Formula, Case, Theory, Remark, Result
a-SiO2/a-InGaZnO4 interface with a nearby oxygen vacancy, "4-coordinated site (all Zn) in amorphous InGaZnO4, 4.3 Å away from interface 2", hybrid DFT (HSE06), one site in one model, "net spin moment (charge state 0) 0.00 μB; shortest distance across the vacancy, Zn-Zn (charge state 0) 2.46 Å"
amorphous indium gallium zinc oxide with an atomic ratio of In:Ga:Zn = 5:1:6, "In atom (bonded to 5 O at 2.04 to 2.30 Å), quenched, defect-free, sample ID 4", LAK on r2SCAN geometries, "such values missed their lab check, which had only other elements; a learned potential made the glass; the sign means little, as η is near 1", quadrupole coupling C_Q of ¹¹⁵In -159 MHz
antiparallel bilayer of WSi2N4 on MoSi2N4 in AbBcBbA CbBaBbC stacking, "site order bottom to top, uppercase = anion, coherently strained layers", rev-vdW-DF2, not checked against measurements, electrostatic potential step (vacuum above minus below) 1.3 mV; interlayer shear mode of rigid layers 8.4 cm-1; interlayer breathing mode of rigid layers 28.0 cm-1
two-atom system of uncharged Rb and Hg in free space, "lowest electronic state found, classical scattering, repulsive part of the potential, vs. center-of-mass energy", scalar-relativistic Hartree-Fock, not checked against measurements, momentum-transfer cross section (at 100 eV) 5.48 Å²; momentum-transfer cross section (at 300 eV) 3.46 Å²; momentum-transfer cross section (at 1000 eV) 1.97 Å²; momentum-transfer cross section (at 3000 eV) 1.08 Å²